{"compound": "hydroxylated monoclinic HfO2(-111), with 2.3 terminal OH and 2.3 bridging OH per nm²", "system": "surface O atom (bonded to H and Hf, and to In of the adsorbate; 0.1 Å above the adsorbate-free surface's top heavy atom) beside the adsorbed product of the step O-H* + InMe3 → O-InMe2* + CH4, coverage 0.76 per nm²", "method": "r2SCAN on r2SCAN+rVV10 geometries", "remark": "the product may have lower forms", "atoms-in-molecules (AIM) charge on O in the ground state [e]": -1.29, "Q_Bader of O (final state, incl. core-hole charge) [e]": -0.82}